Calculated properties

ordered KMgSb0.25As0.75 (I4mm) / DFT-HSE06 (remark: doubtful: it includes the strain energy of another functional's geometry) / formation energy referenced to the P4/nmm phases of KMgAs and KMgSb 8.151 meV atom⁻¹
ordered KMgSb0.75As0.25 (I4mm) / DFT (LDA) / formation energy referenced to the P4/nmm phases of KMgAs and KMgSb 7.979 meV atom⁻¹